Calculated properties

## orthorhombic AgGa<sub>6</sub>Mg in Cmmm, #65
DFT (r2SCAN) results
number of electrons in occupied 4d states per Ag atom: 9.7
occupied Ag 4d band center relative to the Fermi level: -5.50 eV
number of electrons in occupied 4s states per Ga atom: 1.3
occupied Ga 4s band center relative to the Fermi level: -5.55 eV
number of electrons in occupied 4p states per Ga atom: 2.0
occupied Ga 4p band center relative to the Fermi level: -4.00 eV

## YZn3Ga in I4mm
DFT (r2SCAN) results
number of electrons in occupied 4d states per Y atom: 2.5
occupied Y 4d band center relative to the Fermi level: -2.07 eV
number of electrons in occupied 3d states per Zn atom: 9.9
occupied Zn 3d band center relative to the Fermi level: -7.49 eV
number of electrons in occupied 4s states per Ga atom: 1.4
occupied Ga 4s band center relative to the Fermi level: -6.81 eV

## monoclinic Al<sub>2</sub>K<sub>2</sub>PuSb<sub>4</sub> in C2/m, #12
r2SCAN+rVV10 results
number of electrons in occupied 5s states per Sb atom: 1.5
occupied Sb 5s band center relative to the valence band maximum: -8.67 eV
number of electrons in occupied 5p states per Sb atom: 3.7
occupied Sb 5p band center relative to the valence band maximum: -1.92 eV

## monoclinic NiSc<sub>2</sub>Sn in P2<sub>1</sub>/m, #11
DFT (r2SCAN) results
number of electrons in occupied 5p states per Sn atom: 3.4
occupied Sn 5p band center relative to the Fermi level: -2.75 eV

## alpha-N<sub>2</sub>SZr<sub>2</sub>
DFT (r2SCAN) results
number of electrons in occupied 4d states per Zr atom: 2.1
occupied Zr 4d band center relative to the valence band maximum: -3.73 eV
number of electrons in occupied 2p states per N atom: 4.1
occupied N 2p band center relative to the valence band maximum: -3.21 eV
number of electrons in occupied 3p states per S atom: 4.8
occupied S 3p band center relative to the valence band maximum: -3.02 eV

## Sc3MgN in P2/m
DFT (r2SCAN) results
number of electrons in occupied 3d states per Sc atom: 1.8
occupied Sc 3d band center relative to the Fermi level: -1.67 eV
number of electrons in occupied 2p states per N atom: 4.2
occupied N 2p band center relative to the Fermi level: -4.33 eV

## triclinic B<sub>8</sub>Br<sub>6</sub>P<sub>4</sub> in P-1, #2
r2SCAN+rVV10 results
number of electrons in occupied 2p states per B atom: 2.3
number of electrons in occupied 3p states per P atom: 3.0
number of electrons in occupied 4p states per Br atom: 5.2
occupied Br 4p band center relative to the valence band maximum: -2.09 eV

## hexagonal LaNi<sub>3</sub>Sn<sub>2</sub> in P-62m, #189
DFT (r2SCAN) results
number of electrons in occupied 5d states per La atom: 2.3
occupied La 5d band center relative to the Fermi level: -2.65 eV
number of electrons in occupied 4f states per La atom: 0.2
occupied La 4f band center relative to the Fermi level: -1.79 eV
number of electrons in occupied 3d states per Ni atom: 8.9
occupied Ni 3d band center relative to the Fermi level: -1.77 eV